Simulation summary

Task: estimate the r2SCAN result for an O atom (bonded to 1 In, 1 Ga and 1 Zn; 3.53 Å from the defect) at interstitial H (charge -1; as a hydroxyl; nearest metals Zn at 2.6 Å, Zn at 2.6 Å, In at 2.7 Å, Ga at 2.8 Å and Ga at 3.1 Å) in low-density a-InGaZnO4 model with ρ = 4.75 g·cm⁻³ (remark: such values missed their lab check; a learned potential made the glass; metals trap two of the electrons, and in HSE06 such forms are almost never as stable as charge +1; the sign means little, as η is near 1).
Answer: electric quadrupole coupling constant C_Q of the O-17 nucleus -4.66 MHz and asymmetry parameter η of the electric field gradient tensor 0.98

Task: estimate the HSE06-D3(BJ)//r2SCAN+rVV10 result for the reaction O-H* + Ru(EtCp)(NC4H4) → O-Ru(EtCp)* + pyrrole (Ru(EtCp)(NC4H4) = (ethylcyclopentadienyl)(pyrrolyl)ruthenium) at a full inhibitor layer of (dimethylamino)trimethylsilane (bound by SiMe3(NMe2) + H* → SiC3H9* + C2H7N; 0.7 per nm²) on methylated amorphous SiO2 as a model for SiOCH, with 2.8 Si–CH3 nm⁻² and 1.4 OH nm⁻² (surface cell area 1.45 nm²) (remark: not checked against measurements; from a constrained structure, not a true saddle; one patch of a glass that a learned potential made; the slab may have a lower form; the true top may be higher).
Answer: ETS − E(separated reactants) 0.41 eV, Ea from the adsorbed state 1.16 eV and shift of the transition-state energy by the inhibitor, inhibited less uninhibited surface, each at its best site 0.20 eV